DFT results

r2SCAN+rVV10 predicts that U2Tl3RbS6 in C2/m has a cell volume per atom of 28.4 A^3/atom. r2SCAN+rVV10 gives cesium selenide in Pnma a stiffness coefficient c11 of 13.5 GPa, a stiffness coefficient c12 of 12.9 GPa, a stiffness coefficient c13 of 10.2 GPa, a stiffness coefficient c22 of 24.4 GPa, a stiffness coefficient c23 of 13.6 GPa and a stiffness coefficient c33 of 27.4 GPa. r2SCAN meta-GGA gives Pt7Ag in Fm-3m a plasma energy of 6.97 eV, a square root of the mean-square Fermi velocity of 4.70 ×10⁵ m/s and a λ × ρ0 of 5.32 ×10⁻¹⁶ Ω m². r2SCAN+rVV10 shifted to the HSE06 gap predicts that C12H10Cl2N2Zn in P-1 has a lowest photon energy with direct absorption coefficient α_dir ≥ 1 μm⁻¹ of 3.27 eV, a theoretical absorption onset relative to the band gap of 0.12 eV, a lowest photon energy with direct absorption coefficient α_dir ≥ 10 μm⁻¹ of 3.36 eV, a direct absorption coefficient at 589 nm of 0.00 per μm and a photovoltaic efficiency limit of a 0.5 μm film from direct optical transitions of 2.3 %.